r2SCAN run on RuIrGa2 (P4/mmm) finished: formation energy = -0.44 eV/atom
PBEsol run on Ag₂Ga₂GeO₆ (C2/m, monoclinic), 12 GPa finished: lowest optical phonon at the zone centre (negative if imaginary) = 47.46 cm⁻¹
r2SCAN run on PdAuNiSn₂ (P3m1, trigonal), (101̄0)-plane biaxial strain: -0.5% finished: lattice constant c = 5.467 Å, density = 10.87 g/cm³, mean distance to the nearest neighbour = 2.650 Å, shortest distance from Au to its first shell of neighbours = 2.657 Å, longest distance from Au to its first shell of neighbours = 3.300 Å, strain normal to the (10-10) plane = 0.831 %
HSE06 run on Pt₂CuGa (Cmmm, orthorhombic) (remark: doubtful: it includes the strain energy of another functional's geometry) finished: formation energy = -0.59 eV/atom
HSE06 run on ordered ScGa₀.₅Al₁.₅ (R3̄m, rhombohedral) finished: density of states within about 0.2 eV of the Fermi level = 0.436 states/eV per atom
PBEsol run on In₄NP₂As (Pmm2, orthorhombic) finished: elastic Debye temperature = 277.7 K
r2SCAN run on BaRhCoAs₂ (I4̄m2, tetragonal) finished: volume = 20.4 Å³/atom
PET-OMat-S (machine-learned potential) run on Ba₃MoO₆ (R3̄, rhombohedral) finished: volume = 19.0 Å³/atom
r2SCAN+rVV10 run on BaBi₂S₄ (R3̄m, rhombohedral) finished: lowest optical phonon at the zone centre (negative if imaginary) = 26.87 cm⁻¹
SevenNet-0 (machine-learned potential) run on ordered GaP₀.₂₅As₀.₂₅Sb₀.₅ (Amm2, orthorhombic) finished: formation energy = -0.22 eV/atom
PBEsol run on Ta₃Mg (P4/mmm, tetragonal), at the lattice parameters of Ta₃In finished: density of states within about 0.2 eV of the Fermi level = 0.800 states/eV per atom, mean Fermi velocity = 3.867 10⁵ m/s
HSE06 run on Nb₅Ag (P4/mmm, tetragonal) finished: formation energy = 0.14 eV/atom
PBEsol run on platinum(II) sulfide (P4₂/m, tetragonal), -4.5% [110] uniaxial strain, lateral dimensions fixed finished: lowest optical phonon at the zone centre (negative if imaginary) = 72.11 cm⁻¹
Stillinger-Weber (force field) run on ordered Cd₀.₂₅Zn₀.₇₅Te₀.₇₅S₀.₂₅ (Amm2, orthorhombic) finished: transverse speed of sound in a polycrystal = 2.129 km/s, elastic Debye temperature = 235.3 K
r2SCAN run on CaGa₂SiP₃N (Cm, monoclinic) finished: density = 3.541 g/cm³, mean distance to the nearest neighbour = 2.067 Å, lattice constant a = 8.274 Å, lattice constant b = 7.564 Å, lattice constant c = 6.050 Å, β of the conventional cell = 128.8 °
r2SCAN run on Zr₄AuGe (I422, tetragonal) finished: formation energy = -0.57 eV/atom
r2SCAN run on CaZnCdGaAl (C2, monoclinic) finished: density of states within about 0.4 eV of the Fermi level = 0.309 states/eV per atom, highest zone-centre vibration of the computed cell = 276.5 cm⁻¹, energy of mixing from CaZn2GaAl and CaCd2GaAl in the Imm2 structure = 17.11 meV/atom
vdW-DF-cx run on Ag4CaSb2 (R-3m) (remark: doubtful: it includes the strain energy of another functional's geometry) finished: formation energy = -0.28 eV/atom
r2SCAN+D3(BJ)-ATM run on ordered Hf₀.₅Ti₀.₅SiO₄ (C222, orthorhombic), [010] axis strained uniaxially by -0.75% finished: volume = 10.5 Å³/atom
HISS+SOC run on MgGa₃ (Pm3̄m, cubic) finished: density of states within about 0.2 eV of the Fermi level = 0.285 states/eV per atom
SevenNet-l3i5 (machine-learned potential) run on BiInSb₂Te₆ (Imm2, orthorhombic) finished: lowest optical phonon at the zone centre (negative if imaginary) = -36.22 cm⁻¹
MS2 run on CdSb₂ (P3̄m1, trigonal) finished: volume = 26.7 Å³/atom
WC run on NaAg3Cl3Br (P4/mmm) (remark: doubtful: it includes the strain energy of another functional's geometry) finished: energy of mixing from Na4Cl3Br and Ag4Cl3Br in the Pm-3m structure = 3.129 meV/atom
HSE06 run on chalcopyrite AGSe finished: formation energy = -0.58 eV/atom; vs experimental value: formation enthalpy -239.4 kJ/mol (298 K, EMF)
PBEsol run on FrInTe₂ (P6₃/mmc, hexagonal) (remark: doubtful) finished: mean electron effective mass = 0.29 m_e
r2SCAN+rVV10 run on nickel orthosilicate (Fd3̄m, cubic), (110)-plane biaxial strain: -0.8% finished: net magnetic moment = 0.57 μB/atom
PBEsol run on ScAsSe (I4/mmm, tetragonal) finished: elastic constant C44 = 41.88 GPa, Poisson's ratio (Hill average) = 0.254, longitudinal speed of sound in a polycrystal = 5.322 km/s, transverse speed of sound in a polycrystal = 3.057 km/s, elastic Debye temperature = 378.7 K
optB88-vdW run on Zr₂GaSb₃ (P4̄m2, tetragonal) finished: density of states within about 0.2 eV of the Fermi level = 0.389 states/eV per atom
BLYP run on BeCdSe2 (Pmn21) finished: mean electron effective mass = 0.15 m_e
r2SCAN+rVV10 run on Sc₄TiVNi₆ (C2/m, monoclinic), 10 GPa finished: computed band gap = 0.00 eV
r2SCAN-L run on strontium carbide (C2/m, monoclinic), at the lattice parameters of CaC₂ finished: computed smallest direct gap = 2.348 eV
r2SCAN run on chalcopyrite CuGaTe2 (I-42d), +2% uniaxial strain along [100] finished: computed band gap = 0.68 eV; vs experimental value: unstrained CuGaTe2 (chalcopyrite, I-42d): band gap 1.23 eV